DFT results

* PtIn2 (space group Fm-3m), Sn substituting for Pt, 25% Sn: SG4 density of states within about 0.4 eV of the Fermi level 0.318 states/eV per atom